First-principles data

## cubic Laves phase LaAl2 [Fd-3m]
PET-OMAD-S (machine-learned potential) results
remark: without LO-TO splitting
maximum zone-center phonon frequency (no LO-TO splitting): 306 cm^-1

## CdSn4S5 [I4/mmm], +0.75% biaxial strain in the (001) plane
DFT (PBEsol) results
calculated E_gap: 0.00 eV